GaGe5Mn6Zr (space group P-6m2) | HISS | magnetization M 1.6 μ_B/atom
Ag2FeCuP2O8 (space group P-4), +3% uniaxial strain along [001] | GGA-PBEsol | magnetization M 0.4 μ_B/atom
B2O6RbV (space group Pmn21) | PBE+U | magnetization M 0.0 μ_B/atom
FeIn5Ru4 (space group P4/mmm), lattice fixed to that of FeCo4In5 | GGA-PBEsol | magnetization M 0.2 μ_B/atom
B4Fe2Mo (space group Immm), biaxial ε∥ = -1%, (001) plane | GGA-PBEsol | magnetization M 0.2 μ_B/atom
C4CrV2Zr (space group R3m) | r²SCAN | magnetization M 0.3 μ_B/atom
Br2CoCrS2, isolated sheet, +2% uniaxial strain along the shortest lattice vector | r²SCAN | magnetization M 0.5 μ_B/atom
K3O4Rh (space group I4/mmm) | HSE | magnetization M 0.2 μ_B/atom